Simulation summary

Calculations on CaSi2 on CdS(0001) with r2SCAN yield an interfacial energy of -1.94 J/m².
With r2SCAN, we obtain for the Os/BAs (001) metal-semiconductor junction an interfacial energy of 1.73 J/m².
With r²SCAN+rVV10, we obtain for a film of cubic CsH (100) on tetragonal BaAu2O4 (112) a minimum distance across the interface d_min of 1.56 Å and an interface dipole potential of -2.30 eV.
With r²SCAN+rVV10 with HSE06 band edges, we obtain for P63/mmc MoS2(0001) on I41/amd ScVO4(101) a hole barrier from MoS2 into ScVO4 of 1.56 eV and an electron barrier from ScVO4 into MoS2 of -1.13 eV.
Calculations on the LaPd5/InAlAs2 (001) metal-semiconductor junction with r2SCAN yield an interfacial energy of -0.10 J/m².
Calculations on Si(001)/NiSi(212) heterointerface with Al atoms occupying Si sites (impurity sheet density 1.69×10¹⁴ cm⁻²) with r2SCAN (remark: a nearly equal site gives another shift; an idealized interface; this method failed its lab check) yield a Schottky barrier height for electrons, φBn of 0.62 eV and a valence-band Schottky barrier of 0.16 eV.
Calculations on hexagonal BN (0001) contacted by tetragonal Ir3Si (001) with r²SCAN+rVV10 with HSE06 band edges (remark: this method failed a lab check: a barrier's change between two metals on one substrate) yield an n-type barrier height of 3.24 eV and a p-type barrier height of 2.28 eV.
With r²SCAN+rVV10, we obtain for P6/mmm BaAg5(0001) on P-6m2 WN(0001) a work of separation per unit area of 3.28 J/m², a minimum distance across the interface d_min of 2.83 Å and a contact potential difference of -1.05 eV.
With dielectric-dependent PBE0, we obtain for amorphous B0.7La0.3O1.5 on monolayer WSe2 (remark: a learned potential made the glass; this method failed its lab check) a calculated Eg (insulator) of 7.595 eV.
Calculations on a cubic Rb2O (111)/tetragonal BaCu2O2 (001) heterostructure with r²SCAN+rVV10 with HSE06 band edges yield a hole barrier from Rb2O into BaCu2O2 of 0.37 eV and an electron barrier from BaCu2O2 into Rb2O of 0.53 eV.
Calculations on Ta(110) on Ca-ended CaZrO3(010) (orthorhombic perovskite structure) with r²SCAN+rVV10 (remark: this method failed a lab check: a work of adhesion's change between two substrates) yield an interface separation energy of 1.66 J/m², a work of adhesion (lesser of the work of separation and twice the metal surface energy) of 1.66 J/m² and a wetting angle of 115 degrees.
With r2SCAN, we obtain for the a-ZrO2–crystalline W3YN4 interface, interfacial oxygen 7 nm⁻² (remark: a learned potential made the glass) a Φm,vac (separated metal slab) of 4.314 eV.
With r²SCAN+rVV10, we obtain for a film of tetragonal CuAl2 (101) on monoclinic MgWO4 (010) (remark: this method failed a lab check: work of separation) a work of separation per unit area of 0.70 J/m².
Calculations on the a-Al2O3–AlSc interface with r2SCAN (remark: a learned potential made the glass; this method failed a lab check: effective work function on HfO₂) yield an effective gate work function φm,eff of 3.530 eV.
Calculations on a film of cubic Mo3Si (100) on cubic Mo (100) with r²SCAN+rVV10 yield a work of separation per unit area of 5.01 J/m², a minimum distance across the interface d_min of 2.38 Å and a contact potential difference of 0.06 eV.
With HSE06, we obtain for Si(111)/NiSi(100) heterointerface with Bi atoms occupying Si sites (impurity sheet density 1.3×10¹⁴ cm⁻²) (remark: an idealized interface; the same calculation in r2SCAN failed its lab check) a ΔΦBn (doped − undoped) of -0.02 eV.
Calculations on the GaAsP (P content 18.75%)/GaAs heterojunction, strained to GaAs (110) with HSE06 + SOC yield an electron barrier from GaAs0.8125P0.1875 into GaAs of -0.064 eV, a hole barrier from GaAs0.8125P0.1875 into GaAs of -0.064 eV, a calculated band gap of GaAs0.8125P0.1875 of 1.433 eV and a calculated band gap of GaAs of 1.304 eV.
With r²SCAN+rVV10, we obtain for Cmcm Zr3AlN(001) on F-43m AlSb(110) (remark: this method failed a lab check: work of separation) a work of separation per unit area of 1.74 J/m².
Calculations on a tetragonal Zr3GeO8 (001)/cubic CaO (100) heterostructure with r²SCAN+rVV10 with HSE06 band edges yield a hole barrier from Zr3GeO8 into CaO of -2.69 eV and an electron barrier from CaO into Zr3GeO8 of -2.29 eV.
With r²SCAN+rVV10 with HSE06 band edges, we obtain for the Pt3Sn (111)/monolayer SnSe junction (remark: the sheet didn't stay whole; this method failed a lab check: a barrier's change between two contacts, against spectra) an n-type barrier height of 0.904 eV and a p-type barrier height of 0.641 eV.
With r²SCAN+rVV10, we obtain for a film of cubic C (111) on TiO2 (110) (P42/mnm) a minimum distance across the interface d_min of 1.39 Å.
With r²SCAN with HSE06 band edges, we obtain for the ScNi/α-Ga2O3 (0001) metal-semiconductor junction (remark: this method failed its lab check) an n-type barrier height of -0.32 eV and a p-type barrier height of 4.95 eV.
Calculations on a-SnTiO4 in contact with GaN with r²SCAN with hybrid band edges (remark: a learned potential made the glass) yield a valence-band offset ΔEv (barrier for holes) of 1.157 eV.
With r²SCAN+rVV10, we obtain for the Al (111)–YSi (010) (CrB type) interface (remark: this method failed its lab check) an interface separation energy of 1.81 J/m², a work of adhesion (lesser of the work of separation and twice the metal surface energy) of 1.81 J/m² and a wetting angle of 41 degrees.